zinc-blende InP (F-43m), Au on In's site | DD-RSH-CAM | distance from the Au atom to its nearest neighbour, P (charge 0): 2.42 Å | displacement of the Au atom from the lattice site (charge 0): 0.11 Å | distance from the Au atom to its nearest neighbour, P (charge -1): 2.44 Å | displacement of the Au atom from the lattice site (charge -1): 0.03 Å | distance from the Au atom to its nearest neighbour, P (charge -2): 2.43 Å | displacement of the Au atom from the lattice site (charge -2): 0.01 Å